Crystal & Symmetry & System & Theory & Remark & Result \\
\hline
orthorhombic LaScO$_{3}$ & - & V$_\text{Sc}^{×}$ center, 40-atom cell & PBEsol & - & total magnetic moment per cell 3 Bohr magnetons; maximum atom-resolved spin moment 0.246 Bohr magnetons \\
tetragonal CaWO$_{4}$ & - & H$_\text{i}^{×}$ center, 24-atom cell & PBE & - & total magnetic moment per cell 1 Bohr magnetons; maximum atom-resolved spin moment 0.666 Bohr magnetons \\
beta-Si$_{3}$N$_{4}$ & P6$_{3}$/m, No. 176 & C$_\text{N}$ center (site 2 of 2), 12.5% C & PW91 & - & total magnetic moment per cell 0.986 Bohr magnetons; maximum atom-resolved spin moment 0.338 Bohr magnetons \\
monoclinic ordered Ga$_{0.75}$Al$_{0.25}$As & Cm, No. 8 & V$_\text{Ga}^{×}$ center (site 1 of 3), 32-atom cell & PW91 & doubtful: the moment doesn't fit the electron count, so bands are partly filled on this k-mesh & total magnetic moment per cell 0.522 Bohr magnetons; maximum atom-resolved spin moment 0.087 Bohr magnetons \\
rhombohedral magnesium tin nitride MgSnN$_{2}$ & R3m, No. 160 & Mg$_\text{Sn}^{×}$ center, 64-atom cell & r²SCAN+D3(BJ)-ATM & - & total magnetic moment per cell 2 Bohr magnetons; maximum atom-resolved spin moment 0.639 Bohr magnetons \\
tetragonal lanthanum scandium niobium oxide LaScNb$_{2}$O$_{8}$ & I-4, No. 82 & O$_\text{i}^{×}$ center, 24-atom cell & r2SCAN & - & total magnetic moment per cell 2 Bohr magnetons; maximum atom-resolved spin moment 0.568 Bohr magnetons \\
monoclinic ordered Si$_{0.5}$Ge$_{2.5}$N$_{4}$ & Pm, No. 6 & V$_\text{N}^{×}$ center (site 1 of 8), 28-atom cell & PBE & doubtful & total magnetic moment per cell 0.333 Bohr magnetons; maximum atom-resolved spin moment 0.043 Bohr magnetons \\
In5GaAlN7 & Cm & Si substituting for N (site 2 of 7), 1 in 21 & r²SCAN+D3(BJ)-ATM & doubtful & total magnetic moment per cell 1 Bohr magnetons; maximum atom-resolved spin moment 0.216 Bohr magnetons \\
rhombohedral CoCO$_{3}$ & R-3c, No. 167 & In$_\text{Co}$ center, 1 in 8 & LDA+U & not the ground state & total magnetic moment per cell 20 Bohr magnetons; maximum atom-resolved spin moment 2.580 Bohr magnetons \\
trigonal Se & P3$_{2}$21, No. 154 & Sb$_\text{Se}$ center, 1 in 27 & r²SCAN+D3(BJ) & doubtful & total magnetic moment per cell 0.185 Bohr magnetons; maximum atom-resolved spin moment 0.032 Bohr magnetons \\
tetragonal thorium oxide ThO$_{2}$ & I4/mmm, No. 139 & N$_\text{O}$ center, under -2% of biaxial strain in the (001) plane, 1 in 16 & PBEsol & - & total magnetic moment per cell 1 Bohr magnetons; maximum atom-resolved spin moment 0.532 Bohr magnetons \\
monoclinic ordered KTa$_{0.5}$Nb$_{0.5}$O$_{3}$ & Pm, No. 6 & V$_\text{O}^{×}$ center (site 5 of 5), 30-atom cell & PBEsol & doubtful: the moment doesn't fit the electron count, so bands are partly filled on this k-mesh & total magnetic moment per cell 0.666 Bohr magnetons; maximum atom-resolved spin moment 0.077 Bohr magnetons \\
tetragonal copper manganese antimonide CuMnSb & I-4m2, No. 119 & Ge$_\text{Sb}$ center, 1 in 8 & PBEsol & doubtful: the result may have an error that comes from the set-up or the analysis & total magnetic moment per cell 0.062 Bohr magnetons \\
tetragonal ordered Ge$_{0.5}$Si$_{0.5}$O$_{2}$ & I-4, No. 82 & Ga$_\text{Ge}$ center, 1 in 5 & PBE & - & total magnetic moment per cell 1 Bohr magnetons; maximum atom-resolved spin moment 0.135 Bohr magnetons \\
tetragonal NiSi$_{3}$P$_{4}$ & I-42m, No. 121 & Ni$_\text{P}^{×}$ center, 32-atom cell & WC & doubtful & total magnetic moment per cell 0.436 Bohr magnetons; maximum atom-resolved spin moment 0.161 Bohr magnetons \\
rhombohedral yttrium indium nitride Y$_{3}$InN$_{4}$ & R-3m, No. 166 & V$_\text{In}^{×}$ center, under +1.2% of biaxial strain in the (0001) plane ({111} on the underlying cubic axes), 32-atom cell & LDA & doubtful: the moment doesn't fit the electron count, so bands are partly filled on this k-mesh & total magnetic moment per cell 0.867 Bohr magnetons; maximum atom-resolved spin moment 0.088 Bohr magnetons \\
orthorhombic NaIO$_{2}$F$_{2}$ & Cmcm, No. 63 & Hg$_\text{Na}$ center, 1 in 4 & LDA & doubtful & total magnetic moment per cell 1 Bohr magnetons \\
monoclinic barium strontium titanium oxide Ba$_{2}$SrTi$_{3}$O$_{9}$ & Pm, No. 6 & Ti$_\text{Ba}^{×}$ center (site 2 of 2), 30-atom cell & PBEsol & doubtful: the moment doesn't fit the electron count, so bands are partly filled on this k-mesh & total magnetic moment per cell 0.788 Bohr magnetons; maximum atom-resolved spin moment 0.332 Bohr magnetons \\
hexagonal zinc manganese oxide Zn$_{2}$Mn$_{3}$O$_{8}$ & P6$_{3}$mc, No. 186 & V$_\text{O}^{×}$ center (next to 2 Mn and 1 Zn), 26-atom cell & PBEsol & doubtful: the moment doesn't fit the electron count, so bands are partly filled on this k-mesh & total magnetic moment per cell 18.76 Bohr magnetons; maximum atom-resolved spin moment 2.723 Bohr magnetons \\
alpha-Ge$_{3}$N$_{4}$ & - & V$_\text{Ge}^{×}$ center (site 2 of 2), 28-atom cell & PBE & - & total magnetic moment per cell 4 Bohr magnetons; maximum atom-resolved spin moment 1.051 Bohr magnetons \\
rhombohedral scandium indium oxide ScInO$_{3}$ & R-3, No. 148 & V$_\text{In}^{×}$ center, 40-atom cell & revTPSS & - & total magnetic moment per cell 3 Bohr magnetons; maximum atom-resolved spin moment 0.540 Bohr magnetons \\
trigonal ordered InTe$_{0.25}$Se$_{0.5}$S$_{0.25}$ & P3m1, No. 156 & P$_\text{Se}$ center (site 2 of 2), 25% P & PBE+D3(BJ) & doubtful & total magnetic moment per cell 0.141 Bohr magnetons; maximum atom-resolved spin moment 0.031 Bohr magnetons \\
rhombohedral SiC$_{4}$ & R3m, No. 160 & V$_\text{C}^{×}$ center (site 7 of 8), 40-atom cell & LDA & doubtful & total magnetic moment per cell 0.375 Bohr magnetons; maximum atom-resolved spin moment 0.169 Bohr magnetons \\
triclinic sodium manganese oxide NaMnO$_{2}$ & P-1, No. 2 & Pt$_\text{Mn}$ center, 1 in 8 & PBE & - & total magnetic moment per cell 3 Bohr magnetons; maximum atom-resolved spin moment 3.486 Bohr magnetons \\